* Na4Y2ScInSe8 [C2/m, monoclinic]: hybrid DFT (HSE06) computed minimum direct band gap 1.354 eV
* Ti6AlGa2N3 [C2/m], C2/m order with 33% unlike pairs: DFT-PBEsol heat of formation -1.27 eV atom⁻¹
* ZrCoGa5 [P4/mmm]: optB88-vdW mean density of states in a window of roughly ±0.2 eV centred on EF 0.383 states/eV per atom
* Ca2Al2S5 [P-3m1, trigonal]: DFT (LDA) hole eff. mass (directional harmonic avg.) 0.685 m_e